Calculations on the reaction Ru(dmbd)(CO)3 → Ru(dmbd)(CO)2* + CO (Ru(dmbd)(CO)3 = tricarbonyl(2,3-dimethylbutadiene)ruthenium) at a full inhibitor layer of trimethoxy(propyl)silane (bound by Si(nPr)(OMe)3 + H* → SiC5H13O2* + CH4O; 2.8 per nm²), less one molecule per cell, on a-SiO2 with an OH site density of 4.1 sites/nm² (surface cell area 1.45 nm², p = 10 Pa) with transition-state theory on r2SCAN+rVV10 (remark: not checked against measurements; a spectator ligand has slipped on or left its metal; from a constrained structure, not a true saddle; one patch of a glass that a learned potential made; the products lie above the transition state; the separated products may be too high; the slab has a lower form; with estimated vibrations) yield a log10 of net reaction events per site per second at 150 °C, disregarding competing reactions of -23.7, a log10 of net reaction events per site per second at 250 °C, disregarding competing reactions of -19.4 and a log10 of net reaction events per site per second at 350 °C, disregarding competing reactions of -16.4.